Within DFT (LDA), the (11-20) Ga2PAs surface [No. 156] (d_slab = 3.9 Å) is found to have a conduction band minimum below the vacuum level of 4.0 eV.